DFT results

* CaScSe₂ (space group P4/nmm, no. 129), (100)-oriented surface, film thickness 9.9 Å: PBEsol vacuum work function 2.81 eV
* La₃Zn₂Ga (space group Cmmm, no. 65), (100)-oriented surface, film thickness 10.5 Å: mBEEF (remark: doubtful: it includes the strain energy of another functional's geometry) γ_surf 0.72 J m⁻²
* LaNi₂Zn₅ (space group Immm, no. 71): PBEsol bulk modulus K 90 GPa
* WRu3Si2 (space group P4/mmm), Ge substituting for Si, 12.5% Ge: HSE06 DOS within ~0.4 eV of E_F 0.303 states/eV per atom
* Ga₇Te₁₀ (space group R32, no. 155), Cu_Te defect (site 1 of 5), sublattice concentration 1/20: PBEsol substitutional energy 2.35 eV
* titanium trialuminide (space group I4/mmm, no. 139): vdW-DF-cx DOS within ~0.4 eV of E_F 0.383 states/eV per atom
* YRhPt (space group Imma), neutral Pt vacancy, 36-atom cell, from the pure elements: PBEsol (remark: doubtful: it relaxed to a cell whose proportions differ from the given one's by over 8%) defect formation enthalpy ΔH_f 3.03 eV
* BaMg₂AgIn (space group I4mm, no. 107), Oᵢ⁰ defect, calculated in a cell of 45 atoms: MN15-L DOS within ~0.4 eV of E_F 0.687 states/eV per atom